HSE06 hybrid DFT gives an O vacancy with added H near the interface of amorphous Al2O3 on amorphous SiO2 (1.7 Å into the amorphous SiO2 from interface 1) (remark: one site in one model; the passivant doesn't stay bonded at the defect; this method missed its lab check) a transition level above valence band of amorphous Al2O3 (+3/+1) of 1.85 eV.